InGaZnO$_{4}$ with an amorphous structure, In atom (bonded to 5 O; to 6 O without the defect; 2.45 Å from the defect) at an O vacancy (charge 0; the missing O was bonded to 3 In and 1 Ga; nearest metals In at 1.9 Å, In at 2.0 Å, In at 2.5 Å, Ga at 2.5 Å and Ga at 2.9 Å)
functional: r2SCAN
remark: such values missed their lab check, which had only other elements; a learned potential made the glass
¹¹⁵In quadrupolar coupling constant C_Q: -141 MHz
η$_{Q}$: 0.53